crystal & symmetry & method & calculated lowest direct bandgap [eV] \\
\hline
monoclinic SnSiGe$_{2}$O$_{8}$ & P2/m & HSE06@PBE & 3.206 \\